Simulation summary

RPBE at r²SCAN's lattice gives a substitutional Al impurity at the Si site neighboring an interstitial O atom (Al_Si–O_i) in 4H-SiC (P63mc) (4H host, defect with charge -1 and Cs point-group symmetry) an O–C bond length at the defect of 1.423 Å.

transition-state theory on optB88-vdW//r²SCAN+rVV10 predicts that the reaction O-H* + Hf(NEtMe)4 → O-Hf(NEtMe)3* + HNEtMe (Hf(NEtMe)4 = tetrakis(ethylmethylamido)hafnium) at a full inhibitor layer of trimethoxy(propyl)silane (bound by Si(nPr)(OMe)3 + H* → SiC5H13O2* + CH4O; 2.8 per nm²), less one molecule per cell, on amorphous SiO2 with 4.1 OH per nm² (1.45 nm² cell, gas at 10 Pa) (remark: not checked against measurements; crowded by its periodic images; from a constrained structure, not a true saddle; one patch of a glass that a learned potential made; the slab has a lower form; with estimated vibrations) has an Arrhenius activation energy of the reaction from the adsorbed state at 250 °C of 0.22 eV and a log10 of the surface reaction rate constant relative to the adsorbed state, k in s⁻¹, T = 250 °C of 6.6.